Crystal, Space group, Method, Result
PdC10N2H8Br2Cl2, P-1, r2SCAN+rVV10 shifted to the HSE06 gap, static refractive index n(0) 1.83; high-frequency dielectric constant 3.36; real part of the complex refractive index at 589 nm 1.88; birefringence in the long-wavelength limit 0.369; optical birefringence at 589 nm 0.404; Abbe value 24
C3H11Br3InNSi, P21/c, r2SCAN+rVV10 shifted to the HSE06 gap, static refractive index n(0) 1.70; high-frequency dielectric constant 2.89; real part of the complex refractive index at 589 nm 1.73; birefringence in the long-wavelength limit 0.046; optical birefringence at 589 nm 0.051; Abbe value 34
rhombohedral LaCu3S3, No. 148, r2SCAN shifted to the HSE06 gap, static refractive index n(0) 2.84; high-frequency dielectric constant 8.06; real part of the complex refractive index at 589 nm 3.24; birefringence in the long-wavelength limit 0.165; optical birefringence at 589 nm 0.301; direct-transition absorption onset at α = 1 × 10⁴ cm⁻¹ 2.49 eV
trigonal Ag2FeAlO4, No. 164, r2SCAN+U shifted to the HSE06 gap, static refractive index n(0) 2.35; high-frequency dielectric constant 5.54; real part of the complex refractive index at 589 nm 2.51; birefringence in the long-wavelength limit 0.086; optical birefringence at 589 nm 0.128; direct-transition absorption onset at α = 1 × 10⁴ cm⁻¹ 2.82 eV
Ac2SeO6, Fm-3m, r2SCAN shifted to the HSE06 gap, static refractive index n(0) 1.98; high-frequency dielectric constant 3.92; real part of the complex refractive index at 589 nm 2.01; Abbe value 53; direct-transition absorption onset at α = 1 × 10⁴ cm⁻¹ 5.06 eV; computed absorption onset energy minus bandgap 0.35 eV
CsAgPuBr5, C2/c, r2SCAN+rVV10 shifted to the HSE06 gap, static refractive index n(0) 1.77; high-frequency dielectric constant 3.12; real part of the complex refractive index at 589 nm 1.80; birefringence in the long-wavelength limit 0.018; optical birefringence at 589 nm 0.020; Abbe value 30
monoclinic C4H8CuN4O8, No. 15, r2SCAN+rVV10 shifted to the HSE06 gap, static refractive index n(0) 1.66; high-frequency dielectric constant 2.76; real part of the complex refractive index at 589 nm 1.68; birefringence in the long-wavelength limit 0.227; optical birefringence at 589 nm 0.238; Abbe value 42
monoclinic Y2CoPtO6, No. 14, r2SCAN+U shifted to the HSE06 gap, static refractive index n(0) 2.28; high-frequency dielectric constant 5.19; real part of the complex refractive index at 589 nm 2.37; birefringence in the long-wavelength limit 0.055; optical birefringence at 589 nm 0.062; Abbe value 19
trigonal Cs3TlMo2O8, No. 164, r2SCAN shifted to the HSE06 gap, static refractive index n(0) 1.86; high-frequency dielectric constant 3.46; real part of the complex refractive index at 589 nm 1.90; birefringence in the long-wavelength limit 0.013; optical birefringence at 589 nm 0.010; Abbe value 28
tetragonal Cs2Li2TeSe, No. 99, r2SCAN+rVV10 shifted to the HSE06 gap, static refractive index n(0) 2.09; high-frequency dielectric constant 4.36; real part of the complex refractive index at 589 nm 2.19; birefringence in the long-wavelength limit 0.010; optical birefringence at 589 nm 0.018; Abbe value 14
RbNbH2Cl8, P-1, r2SCAN+rVV10 shifted to the HSE06 gap, static refractive index n(0) 1.86; high-frequency dielectric constant 3.47; real part of the complex refractive index at 589 nm 1.95; birefringence in the long-wavelength limit 0.056; optical birefringence at 589 nm 0.058; Abbe value 12
cubic MnNbF6, No. 225, r2SCAN+U shifted to the HSE06 gap, static refractive index n(0) 1.46; high-frequency dielectric constant 2.15; real part of the complex refractive index at 589 nm 1.48; direct-transition absorption onset at α = 1 × 10⁴ cm⁻¹ 5.09 eV; computed absorption onset energy minus bandgap 2.83 eV; direct-transition absorption onset at α = 10 × 10⁴ cm⁻¹ 5.14 eV
monoclinic C10H15N3O2, No. 13, r2SCAN+rVV10 shifted to the HSE06 gap, static refractive index n(0) 1.84; high-frequency dielectric constant 3.38; real part of the complex refractive index at 589 nm 2.02; birefringence in the long-wavelength limit 0.517; optical birefringence at 589 nm 0.854; direct-transition absorption onset at α = 1 × 10⁴ cm⁻¹ 2.34 eV
triclinic C11H16Cl2CuN4, No. 2, r2SCAN+rVV10 shifted to the HSE06 gap, static refractive index n(0) 1.73; high-frequency dielectric constant 2.98; real part of the complex refractive index at 589 nm 1.76; birefringence in the long-wavelength limit 0.165; optical birefringence at 589 nm 0.180; Abbe value 29
orthorhombic Na4Au2BiAs, No. 38, r2SCAN shifted to the HSE06 gap with spin–orbit coupling, static refractive index n(0) 3.99; high-frequency dielectric constant 15.9; real part of the complex refractive index at 589 nm 3.52; birefringence in the long-wavelength limit 2.036; optical birefringence at 589 nm 1.888; direct-transition absorption onset at α = 1 × 10⁴ cm⁻¹ 0.61 eV
rhombohedral Ba3ScRhO6, No. 167, r2SCAN shifted to the HSE06 gap, static refractive index n(0) 2.12; high-frequency dielectric constant 4.48; real part of the complex refractive index at 589 nm 2.17; birefringence in the long-wavelength limit 0.126; optical birefringence at 589 nm 0.146; Abbe value 27
hexagonal W3MoSe2S6, No. 187, r2SCAN+rVV10 shifted to the HSE06 gap, static refractive index n(0) 3.42; high-frequency dielectric constant 11.7; real part of the complex refractive index at 589 nm 4.34; birefringence in the long-wavelength limit 0.737; optical birefringence at 589 nm 1.685; direct-transition absorption onset at α = 1 × 10⁴ cm⁻¹ 1.97 eV
orthorhombic CsHo3Te5, No. 62, r2SCAN+rVV10 shifted to the HSE06 gap, static refractive index n(0) 2.67; high-frequency dielectric constant 7.15; real part of the complex refractive index at 589 nm 3.15; birefringence in the long-wavelength limit 0.094; optical birefringence at 589 nm 0.114; direct-transition absorption onset at α = 1 × 10⁴ cm⁻¹ 2.14 eV
KHgSbBr6, P312, r2SCAN+rVV10 shifted to the HSE06 gap, static refractive index n(0) 2.09; high-frequency dielectric constant 4.35; real part of the complex refractive index at 589 nm 2.20; birefringence in the long-wavelength limit 0.030; optical birefringence at 589 nm 0.040; Abbe value 12
monoclinic KTaSiO5, No. 15, r2SCAN shifted to the HSE06 gap, static refractive index n(0) 1.85; high-frequency dielectric constant 3.43; real part of the complex refractive index at 589 nm 1.89; birefringence in the long-wavelength limit 0.109; optical birefringence at 589 nm 0.120; Abbe value 34
monoclinic Rb2Rh2US6, No. 12, r2SCAN shifted to the HSE06 gap, static refractive index n(0) 2.58; high-frequency dielectric constant 6.66; real part of the complex refractive index at 589 nm 2.92; birefringence in the long-wavelength limit 0.430; optical birefringence at 589 nm 0.819; direct-transition absorption onset at α = 1 × 10⁴ cm⁻¹ 1.94 eV
C11H13NO, P21, r2SCAN+rVV10 shifted to the HSE06 gap, static refractive index n(0) 1.73; high-frequency dielectric constant 2.98; real part of the complex refractive index at 589 nm 1.76; birefringence in the long-wavelength limit 0.205; optical birefringence at 589 nm 0.232; Abbe value 26
orthorhombic La2PuTaN5, No. 36, r2SCAN shifted to the HSE06 gap, static refractive index n(0) 2.90; high-frequency dielectric constant 8.41; real part of the complex refractive index at 589 nm 3.22; birefringence in the long-wavelength limit 0.258; optical birefringence at 589 nm 0.518; direct-transition absorption onset at α = 1 × 10⁴ cm⁻¹ 1.75 eV
monoclinic lithium tetrachlorocuprate (Li2CuCl4), No. 12, r2SCAN shifted to the HSE06 gap, static refractive index n(0) 1.80; high-frequency dielectric constant 3.25; real part of the complex refractive index at 589 nm 1.86; birefringence in the long-wavelength limit 0.175; optical birefringence at 589 nm 0.222; Abbe value 15
orthorhombic Rb3(O2)F2, No. 71, r2SCAN shifted to the HSE06 gap, static refractive index n(0) 1.45; high-frequency dielectric constant 2.09; real part of the complex refractive index at 589 nm 1.45; birefringence in the long-wavelength limit 0.087; optical birefringence at 589 nm 0.093; Abbe value 65
monoclinic Cs2Tl3Cl5, No. 12, r2SCAN+rVV10 shifted to the HSE06 gap, static refractive index n(0) 1.86; high-frequency dielectric constant 3.45; real part of the complex refractive index at 589 nm 1.91; birefringence in the long-wavelength limit 0.056; optical birefringence at 589 nm 0.062; Abbe value 22
orthorhombic Cu2MoO4, No. 70, r2SCAN shifted to the HSE06 gap, static refractive index n(0) 2.42; high-frequency dielectric constant 5.86; real part of the complex refractive index at 589 nm 2.84; birefringence in the long-wavelength limit 0.155; optical birefringence at 589 nm 0.342; direct-transition absorption onset at α = 1 × 10⁴ cm⁻¹ 2.23 eV
triclinic C12H20Cl2ORuS, No. 2, r2SCAN+rVV10 shifted to the HSE06 gap, static refractive index n(0) 1.79; high-frequency dielectric constant 3.19; real part of the complex refractive index at 589 nm 1.82; birefringence in the long-wavelength limit 0.078; optical birefringence at 589 nm 0.098; Abbe value 28
monoclinic Ba9Ca3Mo4N16, No. 4, r2SCAN shifted to the HSE06 gap, static refractive index n(0) 2.35; high-frequency dielectric constant 5.50; real part of the complex refractive index at 589 nm 2.48; birefringence in the long-wavelength limit 0.007; optical birefringence at 589 nm 0.012; Abbe value 13
orthorhombic CaBi2S4, No. 62, r2SCAN shifted to the HSE06 gap with spin–orbit coupling, static refractive index n(0) 3.17; high-frequency dielectric constant 10.1; real part of the complex refractive index at 589 nm 3.75; birefringence in the long-wavelength limit 0.051; optical birefringence at 589 nm 0.198; direct-transition absorption onset at α = 1 × 10⁴ cm⁻¹ 1.69 eV
monoclinic BiMgCrO5, No. 14, r2SCAN+U shifted to the HSE06 gap, static refractive index n(0) 2.23; high-frequency dielectric constant 4.97; real part of the complex refractive index at 589 nm 2.65; birefringence in the long-wavelength limit 0.309; optical birefringence at 589 nm 0.795; direct-transition absorption onset at α = 1 × 10⁴ cm⁻¹ 1.85 eV
rhombohedral Ba2SbI, No. 166, r2SCAN+rVV10 shifted to the HSE06 gap, static refractive index n(0) 2.49; high-frequency dielectric constant 6.19; real part of the complex refractive index at 589 nm 2.84; birefringence in the long-wavelength limit 0.031; optical birefringence at 589 nm 0.013; direct-transition absorption onset at α = 1 × 10⁴ cm⁻¹ 1.61 eV